First-principles data

When tetragonal Au7Gd2Mg9Sr2 in P-4m2 is calculated with PBE+U, the unit cell dimension a is 4.516 Å and the c is 23.27 Å.
We ran DFT (PBE) on KYS2 in R-3m (+3% biaxial strain in the (0001) plane) and found that its unit cell dimension a is 4.174 Å, its c is 21.67 Å, its density is 2.927 g/cm³, its mean nearest-neighbour (NN) spacing is 2.916 Å, its shortest center-to-vertex distance in the S coordination polyhedron is 2.805 Å and its longest S bond length in the first coordination shell is 2.805 Å. Measurements on unstrained KYS2 (α-NaFeO2 type, R-3m) find a = 4.022, c = 21.85 Å.
When orthorhombic ZrSi2O6 in C222 (ε_biax = +1.2% in the (001) plane) is calculated with DFT (PBEsol), the unit cell dimension a is 5.249 Å, the lattice parameter b is 10.03 Å, the c is 5.912 Å, the density is 2.598 g/cm³, the mean nearest-neighbour (NN) spacing is 1.662 Å and the shortest center-to-vertex distance in the O coordination polyhedron is 1.625 Å.
We ran DFT (PBE) on tetragonal Ni4CoSi10 in I4/mmm (ε_biax = -1% in the (001) plane) and found that its unit cell dimension a is 3.797 Å, its c is 27.46 Å, its density is 4.819 g/cm³, its mean nearest-neighbour (NN) spacing is 2.330 Å, its shortest center-to-vertex distance in the Si coordination polyhedron is 2.319 Å and its longest Si bond length in the first coordination shell is 2.764 Å.